Simulation summary

We ran PET-OMat-S (machine-learned potential) on NaAgClBr (space group R3m, No. 160) and found that its elastic constant C44 is 5.38 GPa. When a sheet of Ti2Sn2SSe7 (on the lattice of Zr2Sn2SSe7) is calculated with PBEsol, the mean distance to the nearest neighbour is 2.552 Å, the height between the outermost atoms is 3.069 Å and the mean distance from the Ti site to its 6 nearest neighbours is 2.574 Å.